First-principles data

- Pnma MoO3(100) on Pnma Sn2S3(001): r2SCAN+rVV10 work of separation 0.24 J m⁻², shortest interfacial contact distance 2.79 Å, interface dipole barrier 1.57 eV
- stack of two InOCl monolayers: r2SCAN+rVV10 work of separation 0.205 J m⁻², ks 17.9 GPa/nm, interlayer gap measured between outermost atom centers 2.492 Å
- Pt on ZnTe(001): DFT (r2SCAN) interface energy 0.29 J m⁻²
- Pbcm TlF(100) on top of R-3 ZnSnF6(01-12): r2SCAN+rVV10 with HSE06 band edges valence band step from the substrate to the film 5.60 eV, conduction band step from the substrate to the film 2.77 eV
- stack of two In2S5 monolayers: r2SCAN+rVV10 (remark: this method failed a lab check: work of separation) work of separation 0.369 J m⁻²
- Al(001) deposited on Mg-terminated cubic perovskite-structured KMgF3(001): r2SCAN+rVV10 (remark: this method failed a lab check: a work of adhesion's change between two substrates) work of separation 0.35 J m⁻², effective work of adhesion min(W_sep, 2γ_metal) 0.35 J m⁻², wetting angle θ 135 °
- Ru(0001) on Ni2B(112) (CuAl2 structure): r2SCAN+rVV10 work of separation 4.80 J m⁻², effective work of adhesion min(W_sep, 2γ_metal) 4.80 J m⁻², wetting angle θ 61 °, interface spacing 1.76 Å
- film of Sn3Mo on a-Al2O3: DFT (r2SCAN) (remark: a learned potential made the glass; this method failed a lab check: effective work function on HfO₂) effective workfunction Φ_eff 4.250 eV
- Pm-3m HoTl(100) on Pa-3 FeS2(100): r2SCAN+rVV10 with HSE06 band edges (remark: this method failed a lab check: a barrier's change between two metals on one substrate; 4f levels left out) ΦBn 0.53 eV, ΦBp 1.70 eV
- P21/c As2Se3(010) on P4/nmm BiOI(001): r2SCAN+rVV10 with HSE06 band edges valence band step from the substrate to the film 1.22 eV
- P4/nmm Ta2Se(001) on I4_1/a CaWO4(001): r2SCAN+rVV10 shortest interfacial contact distance 3.11 Å, interface dipole barrier -0.08 eV
- I-42d AgGaTe2(110) on I41/amd HfSiO4(110): r2SCAN+rVV10 with HSE06 band edges valence band step from the substrate to the film 4.30 eV, conduction band step from the substrate to the film -1.93 eV
- P-4m2 CdZnTe2(001) [zincblende (100)] on P-43n Ag3PO4(100): r2SCAN+rVV10 work of separation 1.06 J m⁻², shortest interfacial contact distance 2.05 Å, interface dipole barrier -0.66 eV
- a-La0.5Ta0.5O1.22N0.52/4H-SiC insulator-semiconductor interface: r2SCAN with hybrid band edges (remark: a learned potential made the glass) valence band step from the insulator to the semiconductor 1.025 eV
- In0.0625Al0.3125Ga0.625As/Ga0.875Al0.125As interface (substrate: GaAs(110)): HSE06+SOC conduction band step from the first layer to the second layer -0.146 eV, valence band step from the second layer to the first layer -0.069 eV, calculated bandgap of the first layer 1.656 eV, calculated bandgap of the second layer 1.441 eV
- Al0.6875In0.3125N/Ga0.875Al0.125N interface (substrate: GaN(0001)): HSE06+SOC conduction band step from the first layer to the second layer 0.364 eV, calculated bandgap of the second layer 3.466 eV
- P6_3/mmc WB2(0001) on Pm-3n Cr3Si(111): r2SCAN+rVV10 work of separation 5.49 J m⁻², shortest interfacial contact distance 2.32 Å, interfacial contact potential 0.73 eV
- Eu on SiGe(001): DFT (r2SCAN) interface energy -1.10 J m⁻²
- P4/mmm TaRu(110) on P6_3/mmc C(0001): r2SCAN+rVV10 work of separation 0.90 J m⁻², shortest interfacial contact distance 2.30 Å, interfacial contact potential 0.45 eV
- VPt2 on Ge(111): r2SCAN with HSE06 band edges (remark: this method failed its lab check) ΦBn 0.63 eV, ΦBp 0.02 eV
- PdGe on Si(001): DFT (r2SCAN) interface energy 0.53 J m⁻²
- amorphous GeMgO3 on GaN: r2SCAN with hybrid band edges (remark: a learned potential made the glass; this method failed a lab check: barrier for electrons) conduction band step from the semiconductor to the insulator 1.316 eV
- Ge/Si(111) heterostructure with an interfacial Ge or Si atom replaced by Mg, 2D concentration of 1.95×10¹⁴ atoms per cm²: hybrid DFT (HSE06) E_seg (from bulk Si) -0.96 eV, E_seg (from bulk Ge) 0.07 eV, impurity energy in bulk germanium relative to bulk silicon -1.03 eV
- C2/c SrGeO3(10-1) on P42/mnm MgH2(110): r2SCAN+rVV10 work of separation 0.77 J m⁻², shortest interfacial contact distance 2.00 Å, interface dipole barrier -1.17 eV
- Cd(10-10)/1L-WSe2 contact: r2SCAN+rVV10 with HSE06 band edges (remark: this method failed a lab check: a barrier's change between two contacts, against spectra) ΦBn 0.658 eV, ΦBp 1.092 eV
- Ni3Cd on amorphous HfO2: DFT (r2SCAN) (remark: a learned potential made the glass; this method failed a lab check: effective work function on HfO₂) effective workfunction Φ_eff 3.963 eV
- Os(0001) deposited on ZrO2(101) (tetragonal zirconia type): r2SCAN+rVV10 with HSE06 band edges ΦBn 2.13 eV
- Cd(0001) deposited on wurtzite-structured GaN(10−10): r2SCAN+rVV10 (remark: this method failed its lab check) work of separation 1.07 J m⁻², effective work of adhesion min(W_sep, 2γ_metal) 0.92 J m⁻², wetting angle θ 0 °
- Pd5B2 on 4H-SiC(000-1): r2SCAN with HSE06 band edges (remark: this method failed its lab check) ΦBn 1.46 eV, ΦBp 1.68 eV
- CoGa3 on GaSb(001): r2SCAN with HSE06 band edges (remark: this method failed its lab check) ΦBn 0.37 eV, ΦBp 0.17 eV
- I4/mmm NbPd3(001) on F-43m NbRuSb(100): r2SCAN+rVV10 (remark: this method failed a lab check: work of separation) work of separation 3.63 J m⁻²
- stack of two NbPdTe5 monolayers: r2SCAN+rVV10 (remark: this method failed a lab check: work of separation) work of separation 0.328 J m⁻²